{"formula": "D022 TaAl3", "sg": "I4/mmm", "case": "zinc replacing aluminum (site 1 of 2), 6.67% Zn-doped", "xc": "LDA", "DOS within ~0.4 eV of EF [states/eV per atom]": 0.212}
{"formula": "Fe", "sg": "Fm-3m", "case": "(110) surface, 9.6 Å film", "xc": "PBE", "remark": "doubtful", "DOS within ~0.2 eV of EF [states/eV per atom]": 1.912}